DFT results

When rhombohedral Cd1 Ga1 Sb1 Te1 (R3m) is calculated with HSE03, the computed energy gap is 0.44 eV.

We ran r2SCAN on tetragonal F4 La2 Sr1 Te2 (I4/mmm) (+2% uniaxial strain along [001]) and found that its computed energy gap is 1.19 eV.

We ran WC on orthorhombic Fe1 Na1 P2 Ru1 (F222) (I-4m2 order) and found that its computed energy gap is 0.00 eV.

We ran HSE06 on monoclinic Cr1 Mo1 N2 (Cm) (on the lattice of CrNbN2) and found that its computed energy gap is 0.00 eV.